Simulation summary

With DFT-PBEsol, we obtain for Ir2CoAl3 (C2/m) (+1.2% uniaxial strain along [010]) a lattice parameter a of 12.46 angstrom, a lattice constant b of 4.208 angstrom, a unit cell dimension c of 7.201 angstrom, a density ρ of 11.30 g/cm³, a mean nearest-neighbour distance of 2.505 angstrom and a minimum distance from Al to its nearest neighbors of 2.474 angstrom.
Calculations on berlinite (aluminum orthophosphate) (P3_121) (under biaxial strain of +1.6% in the (0001) plane) with GLLB-SC yield a calculated minimum vertical band gap of 9.879 eV.
Calculations on β-H2CoO2 (under biaxial strain of -1.5% in the (0001) plane) with r2SCAN+rVV10 yield a net magnetization of 0.60 Bohr magnetons per atom.
Calculations on TiRuSi2 (P4/mmm) with DFT-PBE yield a DOS within ~0.2 eV of EF of 0.605 states/eV per atom and a ⟨vF⟩ of 4.395 10⁵ m/s.
With DFT-r2SCAN, we obtain for ordered Sc0.8Ga0.2N (Immm) a B0 of 214 GPa.
Calculations on Co2NiSi6 (I4/mmm) (-0.8% biaxial strain in the (110) plane) with vdW-DF2 yield a cell volume per atom of 14.0 Å^3/atom.
With DFT-PBEsol, we obtain for TaPbGe2 (P-4m2) a cell volume per atom of 28.3 Å^3/atom.
With PBEsol+D3(BJ), we obtain for 2H-carborundum (P6_3mc) (B4-type starting model) an arithmetic mean of the Voigt and Reuss shear moduli of 185.2 GPa, a Young's modulus (Voigt–Reuss–Hill average) of 435.9 GPa, an elastic stiffness c11 of 506.2 GPa, an elastic stiffness c12 of 114.1 GPa and an elastic stiffness c13 of 55.94 GPa. Experimentally, SiC (phase not stated) has a shear modulus of 192 GPa and a Young's modulus of 400 GPa (fiber).